compound & case & theory & remark & result \\
\hline
zinc-blende aluminum phosphide & - & r2SCAN + Boltzmann transport (3- and 4-phonon scattering) & only informally compared with measurements & phonon thermal conductivity of the isotopically pure crystal at 300 K 106 W/m·K \\
monoclinic gallium oxide & O-site P (P_O), threefold (two tetrahedral Ga neighbors) O site, charge -1, P relaxed off the site, no free-carrier scattering, 1e20 defects/cm³, averaged over directions & PBEsol (partly with r2SCAN force constants) + T-matrix and Boltzmann transport & the same calculation in r2SCAN missed its lab check on dopants that give free carriers; the defect's scattering is probably a little low & phonon thermal conductivity at 300 K with defect-induced force-constant changes but no mass difference 13.3 W/m·K \\